compound; space group; system; theory; remark; highest Γ-point phonon frequency [cm-1]
AlB2N3; Imm2; -; PBEsol; without LO-TO splitting; 942
Pt2AsTe; P-6m2, no. 187; -; HISS; without LO-TO splitting; 167
TiMnSn2O8; Immm; -; r²SCAN; without LO-TO splitting; 797
MnRh2Al3; P4/mmm; -0.75% biaxial strain in the (001) plane; SevenNet-0 (machine-learned potential); without LO-TO splitting; 364
Ba2Al4Si3Sn; P-4m2, no. 115; -; HSE06; without LO-TO splitting; 349
Mg2SrCs2S4; C2/m, no. 12; +1.6% biaxial strain in (001), no Poisson relaxation; r²SCAN; without LO-TO splitting; 382
K2SeS; P63mc; +4.5% biaxial strain in the (0001) plane, other dimensions held; r²SCAN; without LO-TO splitting; 356
Cu2HgSnTe4; I-42m; -; PET-MAD-S 1.6 (machine-learned potential); without LO-TO splitting; 182
As2OSeS; P1, no. 1; -2.4% (010) biaxial strain; r²SCAN+D3(BJ); without LO-TO splitting; 739
SrFeRhP2; I-4m2; -; HSE06; without LO-TO splitting; 412
B2 MnNi; Pm-3m, no. 221; -; PET-OMat-S (machine-learned potential); without LO-TO splitting; 243
Ca2Rh3Co2B4; Fmmm; -; SevenNet-0 (machine-learned potential); without LO-TO splitting; 613
Ca2Rh2Ag; Immm; -; r²SCAN; without LO-TO splitting; 227
Ag2CdSiSSe3; Cm; -1% biaxial strain in the (001) plane; r²SCAN; without LO-TO splitting; 475
AlTaW2; P42/mmc, no. 131; -; EAM (force field); without LO-TO splitting; 283
Bi2GaIn; I-42d, no. 122; -; PET-MAD-S 1.6 (machine-learned potential); without LO-TO splitting; 176